DFT results

tetragonal CsLaIrO4 in No. 107 by SevenNet-l3i5 (machine-learned potential) (remark: without LO-TO splitting) -> highest-frequency Γ mode without LO–TO splitting 554 cm-1